{"compound": "free-standing (011) slab of monoclinic (P21/c) HfO2 with 8 cation layers", "system": "+1.5% equibiaxial strain, adsorbate-free", "method": "HSE06 on r²SCAN+rVV10 geometries", "remark": "not checked against measurements", "E_surf (mean of both faces, relative to the equally strained crystal) [J/m2]": 1.54, "total energy minus that of the strain-free bulk P21/c structure [meV per cation]": 470.8, "excess energy of the equally strained parent bulk over the zero-strain bulk monoclinic polymorph (P21/c) [meV per cation]": 9.4, "absolute vacuum-level difference between the two surfaces [eV]": 0.00}
{"compound": "free-standing (111) slab of monoclinic (P21/c) Hf0.5Zr0.5O2 with 5 cation layers", "system": "alternately stacked Hf and Zr planes, 2 Cl replacing one O at a coverage of 1 substitution(s) per 49 Å² cell on each face", "method": "r²SCAN on r²SCAN+rVV10 geometries", "remark": "not checked against measurements", "E_surf (mean of both faces, relative to the crystal and free HCl and H2O at 0 K) [J/m2]": 0.91, "relative energy (references: monoclinic P21/c bulk, free HCl and free H2O, 0 K) [meV per cation]": 278.6, "total-energy change per oxygen atom of the bare film replaced by 2 Cl, with uptake of HCl and release of H2O (exothermic if negative) [eV]": -1.527, "absolute vacuum-level difference between the two surfaces [eV]": 0.01}
{"compound": "free-standing (110) slab of monoclinic (P21/c) ZrO2 with 8 cation layers", "system": "3 HF adsorbed on each surface per 39 Å² cell", "method": "one-shot HSE06 on r²SCAN+rVV10 orbitals and geometries", "remark": "not checked against measurements", "E_surf (mean of both faces, relative to the crystal and free HF at 0 K) [J/m2]": -0.86, "total energy referenced to the bulk monoclinic (P21/c) crystal and isolated HF molecules at T = 0 K [meV per cation]": -259.5, "adsorption energy per HF relative to the bare film (negative if favorable) [eV]": -1.793}